First-principles data

Within ωB97M-V/C-PCM//B3LYP-D4, Si–Ge bond oxidation in SiH(GeH3)(SiH3)-GeH3 (SiGe cluster model) by aqueous H2O2 (3 further explicit waters, etchant at 1 mol/L, multistep oxidation) (remark: this method missed its lab check) is found to have a Gibbs energy of the reactant complex relative to the separated reactants (25 °C) of 41.8 kJ/mol, a Gibbs energy of the intermediate relative to the separated reactants (adduct, 25 °C) of 111.3 kJ/mol, a Gibbs energy of the second transition state relative to the separated reactants (Ge-O forms, Si-Ge breaks, O-O breaks and 2 H transfers, 25 °C) of 148.5 kJ/mol and a Gibbs energy of the product complex relative to the separated reactants (25 °C) of -371.0 kJ/mol.
A Si atom (in C4H13N2Si; bonded to H and 2 N, and to N of the surface) of reacted SiH(NMe2)3 (split into C4H13N2Si (on Al and N) and C2H6N (on Al)) on bare AlN(10-10) (coverage 1.08 per nm²) was studied in PBEsol ΔSCF on r2SCAN+rVV10 geometries (remark: not checked against measurements; other products may be lower), where its core-level Si 2p3/2 binding-energy shift (relative to Si bonded to H and 3 N in gaseous SiH(NMe2)3) equals 0.18 eV.
Within CCSD(T)//ωB97X-D3(BJ), the splitting of CoH(g) into atomic cobalt and atomic hydrogen (remark: not checked against measurements; spin-contaminated) is found to have a bond dissociation energy at 0 K of 2.70 eV.
Within r2SCAN-D4//ωB97X-D3(BJ), dissociative electron attachment to gas-phase SnCl4(NH3) giving SnCl3(NH3)⁻ (a weakly bound complex of fragments) + Cl (remark: not checked against measurements) is found to have a thermochemical threshold energy at 0 K of -0.13 eV.
Within r2SCAN+rVV10, a surface Si atom (bonded to 3 Si, and to Si of the adsorbate; 0.3 Å below the adsorbate-free surface's top heavy atom) beside reacted SiMeCl3 (split into CH3Cl2Si (on Si) and Cl (on Si)) on adsorbate-free Si(100) with buckled Si-Si dimers in a p(2×2) arrangement (coverage 0.85 per nm²) (remark: other products may be lower) is found to have a shortest bond length Si-Si of 2.35 Å, a longest bond length Si-Si of 2.41 Å and a bond length Si-Si (to the adsorbate) of 2.33 Å.
Within PBE0-D3(BJ) on r2SCAN+rVV10 geometries, one Kr atom in amorphous ZrO2 (remark: not checked against measurements; a learned potential made the glass; may be too low, as a cell with no path isn't counted; in some cells a lower path may be missing, or one of the path's saddles is unconfirmed, so the barrier may be too low) is found to have a barrier to permeation (highest point of the easiest path through the glass, relative to the free gas, median over 4 cells) of 5.94 eV and a barrier to diffusion (highest point of the easiest path through the glass, relative to the lowest site, median over 4 cells) of 3.93 eV.
Within DFT-PBEsol, gadolinium-doped tetragonal ZrO2 (space group P42/nmc) with Gd on 6.25% of its cation sites and compensating vacancies on 1.56% of its O sites (clamped to the polar phase's (001) plane at -2% biaxial strain, in its own lowest orientation, one quasi-random Zr30Gd2O63 cell) (remark: the same calculation in r2SCAN+rVV10 missed its lab check) is found to have a mean static permittivity (at fixed strain) of 37.1, a static permittivity normal to the film (at fixed strain, with its fourfold axis in the film's plane) of 44.5, a lowest principal static permittivity (at fixed strain) of 23.2, a middle principal static permittivity (at fixed strain) of 41.3 and a highest principal static permittivity (at fixed strain) of 46.6.
the third transition state in the aqueous cleavage of the Si-H bond of SiH(SiH3)2-H (a cluster model of silicon) by OH⁻ (3 further explicit waters, etchant at 1 mol/L, associative path; at this point: H transfer) was studied in B3LYP-D4/C-PCM, where its Si-H distance (bond to the leaving group) equals 3.367 Å and its magnitude of the imaginary frequency equals 663 cm-1.
Within DFT-r2SCAN, an O atom (neighbours Ga at 1.87 Å (which has 4 O), Ga at 1.88 Å (4 O), Ga at 1.92 Å (4 O); 3.11 Å from the defect) at an O vacancy holding one H (charge +1; as H on metal; the missing O was bonded to 3 Ga; nearest metals Ga at 1.9 Å, Ga at 2.2 Å, Ga at 2.3 Å, Ga at 3.3 Å and Ga at 3.7 Å) in amorphous Ga2O3 (remark: not checked against measurements; a learned potential made the glass; without the cell's charged background, about 0.2 eV higher per unit of positive charge; with the core hole its sign may differ) is found to have an initial-state O 1s binding-energy shift (relative to its element's mean in the defect-free film) of 0.82 eV and an initial-state O 1s binding-energy shift (relative to the same atom without the defect) of 0.63 eV.
Be(W) in wolfram (W) was studied in DFT-r2SCAN (remark: the same calculation in PBEsol missed its lab check), where its isotropic principal value of the elastic dipole (positive if it expands the crystal) equals -9.2 eV.
Within a collision-limit estimate on r2SCAN-D4//PBE0-D3(BJ), the gas-phase reaction SiCl3(hmds) → SiCl3 + hmds (hmds: bis(trimethylsilyl)amido) (remark: not checked against measurements) is found to have a log10 of an upper bound on the high-pressure rate constant in s⁻¹ (200 °C) of -26.0, a log10 of an upper bound on the high-pressure rate constant in s⁻¹ (300 °C) of -17.7 and a log10 of an upper bound on the high-pressure rate constant in s⁻¹ (400 °C) of -11.9.
An O atom (neighbours Ga at 1.87 Å (which has 4 O), Zn at 1.98 Å (4 O), Zn at 1.99 Å (4 O), In at 2.54 Å (4 O); 3.35 Å from the defect) at an O vacancy (charge 0; the missing O was bonded to 2 In and 1 Ga; nearest metals Ga at 1.5 Å, In at 1.8 Å, In at 2.5 Å, Ga at 3.4 Å and Zn at 3.5 Å) in In-Ga-Zn oxide (amorphous, 3:1:2 metal atomic ratio) was studied in LAK with a full core hole on r2SCAN geometries (remark: such values missed their lab check; a learned potential made the glass), where its shift of the onset of the O K-edge absorption (relative to the same atom without the defect) equals -0.53 eV and its shift of the centroid of the O K-edge absorption (relative to the same atom without the defect) equals 0.10 eV.
Within PBE0-D3(BJ)//ωB97X-D3(BJ), the gas-phase dissociative electron attachment e⁻ + Ge(OEt)4 → Ge(OEt)3⁻ + OEt (remark: not checked against measurements; a structure keeps a stray imaginary mode) is found to have a thermochemical threshold energy at 0 K of 1.16 eV.
Within scalar-relativistic r2SCAN, a pair of neutral C and S atoms in vacuum (lowest electronic state found, relative to the separate atoms) (remark: not checked against measurements; the basis may hold a barely bound electron too tightly) is found to have an interaction energy (0.15 Å apart) of 3814.4 eV.
Within PBE0-D3(BJ), the gas-phase reaction HfCl3(NMe2) → HfCl2(NMe2) + Cl (remark: not checked against measurements) is found to have a bond dissociation enthalpy at 298 K of 506.5 kJ/mol and a reaction entropy at 298 K and 1 bar of 132 J/(mol K).
An O atom (bonded to 1 In and 3 Zn; 3.10 Å from the defect) at an O vacancy holding two H (charge +2; as one H on metal and a hydroxyl; the missing O was bonded to 3 In; nearest metals In at 2.1 Å, In at 2.2 Å, In at 2.9 Å, Zn at 3.5 Å and In at 3.6 Å) in indium zinc oxide (amorphous, 1 In per 5 Zn) was studied in DFT-r2SCAN (remark: such values missed their lab check; a learned potential made the glass), where its quadrupole coupling C_Q of ¹⁷O equals 1.80 MHz and its field-gradient asymmetry η equals 0.70.
Within PBEsol + Boltzmann transport with a constant mean free path, sudburyite (palladium monoantimonide) (P6_3/mmc, #194) (r2SCAN structure) (remark: not checked against measurements) is found to have a transverse orbital magnetoresistance Δρ/ρ (averaged over three axes, with field times mean free path at 100 T nm) of 1.0 %, a transverse orbital magnetoresistance Δρ/ρ (averaged over three axes, with field times mean free path at 1000 T nm) of 30 %, a longitudinal orbital magnetoresistance Δρ/ρ (averaged over three axes, with field times mean free path at 100 T nm) of 0.52 % and a longitudinal orbital magnetoresistance Δρ/ρ (averaged over three axes, with field times mean free path at 1000 T nm) of 13 %.
An O atom (bonded to 2 Ga and 1 Zn; 3.75 Å from the defect) at interstitial H (charge +1; as a hydroxyl; nearest metals Ga at 2.4 Å, Zn at 2.4 Å, Ga at 2.6 Å, Ga at 3.1 Å and Ga at 3.2 Å) in gallium zinc oxide (amorphous, 5 Ga per 1 Zn) was studied in DFT-r2SCAN (remark: such values missed their lab check; a learned potential made the glass), where its quadrupole coupling C_Q of ¹⁷O equals 5.38 MHz and its field-gradient asymmetry η equals 0.56.
Within DFT-r2SCAN, an O atom (bonded to 2 In, 1 Ga and 1 Zn; 3.26 Å from the defect) (the lower in shift of 2 such) at an O vacancy holding two H (charge +2; as one H on metal and a hydroxyl; the missing O was bonded to 1 Ga and 3 Zn; nearest metals Zn at 1.8 Å, Zn at 1.9 Å, Zn at 2.7 Å, Ga at 3.1 Å and In at 3.4 Å) in glassy InGaZnO4 (remark: not checked against measurements; a learned potential made the glass; without the cell's charged background, about 0.2 eV higher per unit of positive charge; with the core hole its sign may differ) is found to have an initial-state O 1s binding-energy shift (relative to its element's mean in the defect-free film) of 0.08 eV and an initial-state O 1s binding-energy shift (relative to the same atom without the defect) of -0.03 eV.
The initial uptake of (1-ethyl-1,4-cyclohexadiene)(ethylbenzene)ruthenium after the inhibitor bis(dimethylamino)dimethylsilane (100 Pa; a layer with a one-molecule gap in each cell wherever it stays) on pristine TiN(100) against an amorphous SiO2 surface carrying 4.1 OH groups per nm² (precursor at 10 Pa) was studied in transition-state theory on r2SCAN+rVV10 (no better than guessing on published processes) (remark: this method missed its lab check on sticking probabilities; first steps on ideal surfaces, not a film's selectivity; one patch of a glass that a learned potential made; the limits are for a further step that takes 1 s or no time; the reference surface relaxed to a lower form; the slab has a lower form; this approach missed its lab check on selectivity; uptake on SiO2 is rough; uptake on TiN(100) is rough), where its lower limit of log10 of the uptake rate on TiN(100) over that on SiO2 (150 °C) equals 16.2, its lower limit of log10 of the uptake rate on TiN(100) over that on SiO2 (250 °C) equals 13.4, its lower limit of log10 of the uptake rate on TiN(100) over that on SiO2 (350 °C) equals 6.8, its upper limit of log10 of the uptake rate on TiN(100) over that on SiO2 (150 °C) equals 19.9, its upper limit of log10 of the uptake rate on TiN(100) over that on SiO2 (250 °C) equals 19.1 and its upper limit of log10 of the uptake rate on TiN(100) over that on SiO2 (350 °C) equals 13.9.
The reaction HCOOH → O2CH* + H* (by O-H scission, opening one of the surface's Si-N bonds) on amorphous Si3N4 with 4.3 NH2 and 4.3 NH per nm² (1.16 nm² cell) was studied in optB88-vdW//r2SCAN+rVV10 (remark: r2SCAN+rVV10 missed its lab check on barriers; its edge-sharing tetrahedra may be unusually reactive; one patch of a glass that a learned potential made; the saddle may be that of another motion; the slab has a lower form), where its activation barrier (from the adsorbed state) equals 0.35 eV, its transition-state energy (relative to the separated reactants) equals -0.66 eV and its largest barrier from a minimum on the path itself equals 0.44 eV.
N(O) in cassiterite (stannic oxide) was studied in DFT-r2SCAN, where its Bader charge of the N atom (defect charge 0) equals -1.14 e and its Bader charge of the N atom (defect charge -1) equals -1.62 e.
a 2-atom Mn cluster on monolayer h-BN (lowest heaped or upright form) was studied in r2SCAN+rVV10, where its shortest Mn-Mn distance within the cluster equals 2.23 Å, its shortest distance to a surface B atom equals 2.27 Å, its net Bader charge on the cluster equals 0.35 e, its net Hirshfeld spin moment on the cluster equals 1.9 μB and its adhesion energy against the free cluster frozen in this shape (positive if bound) equals 0.24 eV.
Within DFT-r2SCAN, cadmium-doped wurtzite ZnO (4.17% of cation sites) (stress-free, one quasi-random Zn46Cd2O48 cell) (remark: not checked against measurements) is found to have a longitudinal sound speed along c at open circuit of 6.36 km/s.